Calculated properties

At the DD-RSH-CAM level, Er_Zr in ordered Hf0.5Zr0.5O2 in No. 65 (remark: a lower state may be missing; the carriers may be the host's own; a charge may not be stable; a further charge may be stable; this method missed its lab check) shows a highest stable charge of 1 e.

At the DD-RSH-CAM level, O on F's site in rutile MgF2 in P42/mnm (remark: the carriers may be the host's own; a charge may not be stable; this method missed its lab check) shows a highest stable charge of 1 e.

According to DD-RSH-CAM, Se_As in CuAu-I Ga0.5Al0.5As (alloy with an ordered atomic arrangement) (remark: a charge may not be stable; a further charge may be stable; this method missed its lab check) has a highest stable charge of 1 e and a lowest stable charge of -1 e.

According to hybrid DFT (HSE06), Cl on O's site in wurtzite ZnO in P63mc (remark: a further charge may be stable; this method missed its lab check) has a highest stable charge of 1 e and a lowest stable charge of 0.00 e.

At the r²SCAN+rVV10 with HSE06 band edges level, Hf on B's site in h-BN in P63/mmc (remark: this method missed its lab check) shows a highest stable charge of 1 e and a lowest stable charge of -1 e.

According to r²SCAN with HSE06 band edges, Bi_Ge in ordered Ge0.25Si0.75 in No. 115 (alloy with an ordered atomic arrangement) (remark: a further charge may be stable; this method missed its lab check) has a highest stable charge of 1 e and a lowest stable charge of 0.00 e.

According to r²SCAN with HSE06 band edges, N_O in anatase (titania) (remark: a further charge may be stable; this method missed its lab check) has a highest stable charge of 5 e and a lowest stable charge of -1 e.

At the DD-RSH-CAM level, interstitial Li in wurtzite GaN in P63mc (remark: a lower state may be missing; this method missed its lab check) shows a highest stable charge of 1 e and a lowest stable charge of 0.00 e.

According to DD-RSH-CAM, W_Si in disilicon dinitride oxide (Si2ON2) in No. 36 has a highest stable charge of 2 e and a lowest stable charge of -3 e.

At the r²SCAN with HSE06 band edges level, O_Si in silicon (Si) (remark: a further charge may be stable) shows a highest stable charge of 0.00 e and a lowest stable charge of -1 e.

At the r²SCAN+rVV10 with HSE06 band edges level, interstitial Au in zinc-blende InAs in F-43m (remark: a lower state may be missing; this method missed its lab check) shows a highest stable charge of 1 e and a lowest stable charge of 0.00 e.

At the hybrid DFT (HSE06) level, interstitial Zn in α-AlF3 in R-3c (remark: a further charge may be stable; a lower state may be missing; this method missed its lab check) shows a highest stable charge of 2 e and a lowest stable charge of 0.00 e.